Computed values

When YRa2SbO6 (Fm-3m) is calculated with HSE06, the calculated E_g^dir is 5.44 eV. We ran r²SCAN on RbScCl2F2 (P4/mmm) and found that its calculated E_g^dir is 4.92 eV.